Calculated properties

With HSE06, on the structure from r2SCAN+rVV10, of the electrons alone, at long wavelengths, we obtain for MoTeSe (P63mc) an optical birefringence from the HSE06 hybrid functional of 1.431 and a n (HSE06) of 3.745.
Calculations on BeAl4S7 (C2/m) with r2SCAN yield an ε_elec from r2SCAN of 5.92.
Calculations on LaNiBi (F-43m) (temperature: 900, bands: hse06, carriers: electrons, doping: 19) with r2SCAN's bands fitted to HSE06's (with spin-orbit coupling) yield an Eg used (HSE06+SOC) of 0.38 eV.
With r2SCAN, we obtain for Mn3Ni2Zn (C2/m) a mass density of 7.70 g/cm³, an energy relative to competing phases of 59 meV per atom, a cohesive energy of 3.58 eV atom⁻¹ and a density of states at the Fermi level of 0.44 per eV per atom.
Calculations on MgGa2SiAs4 (I212121) with r2SCAN+rVV10 yield a magnetization M of 0.00 μB per atom.
With r2SCAN+rVV10, we obtain for hexagonal Li3P (P63/mmc) a direction-averaged CLTE at 300 K (full QHA with r2SCAN) of 24.6 ppm/°C, a r²SCAN fraction of the positive part of CTE(300 K) compensated by modes with γi < 0 of 0.00 % and an Eα² at 300 K (Young's modulus E, mean linear CTE α from dispersion-corrected r2SCAN) of 44.1 J/(m³ K²).
With r2SCAN, we obtain for a (10-10) slab of Ra2SiO4 (P-3m1) (remark: perhaps lowered by a distortion) a surface energy γ of 0.69 J m-2.
With Boltzmann transport with scattering in proportion to the density of states (r2SCAN's bands fitted to HSE06's, with spin-orbit coupling), we obtain for Ba2SrPbTe4 (Pmma) (temperature: 600, bands: hse06, doping: 21) an n-type Seebeck coefficient S (n = 10²¹ cm⁻³, T = 600 K, τ⁻¹ ∝ DOS) of -47 μV/K and a Seebeck coefficient at 600 K and a hole concentration of 10²¹ cm⁻³ with a scattering rate proportional to the density of states of 88 μV/K.
With r2SCAN+U, we obtain for NiPd4O5 (Ama2) (temperature: 300) a four-phonon contribution to the total scattering rate of heat-carrying phonons at 300 K (BTE, r2SCAN+U) of 15.7 %, a MFP above which phonons contribute half of κL at 300 K from the Boltzmann transport equation with r²SCAN+U of 132.1 nm and a relative increase in r²SCAN+U κph at T = 300 K with isotope scattering switched off of 8.6 %.
With r2SCAN+rVV10, we obtain for TlSn2Br5 (P21/c) a shear modulus of elasticity of 10 GPa and a modulus of elasticity of 25 GPa.
With HSE06, we obtain for CaSnSe2 (R-3m) a computed band gap Eg of 1.45 eV.
Calculations on Ba2ThTe4 (Pbam) with HSE06 yield a computed band gap Eg of 1.96 eV.
With r2SCAN+rVV10, we obtain for Li4Ca(O2)3 (P-6c2) a mass density of 2.39 g/cm³, an energy relative to competing phases of 118 meV per atom and a cohesive energy of 3.97 eV atom⁻¹.
Calculations on ScInMoO6 (Pbcn) with r2SCAN yield a mass density of 5.51 g/cm³ and a cohesive energy of 5.70 eV atom⁻¹.
Calculations on a (311) slab of MgCdSb4 (F222) with r2SCAN+rVV10 (remark: may be polar) yield a surface energy γ of 0.54 J m-2.
Calculations on InSiTe3 (R-3) with r2SCAN+rVV10 yield a computed band gap Eg of 1.01 eV.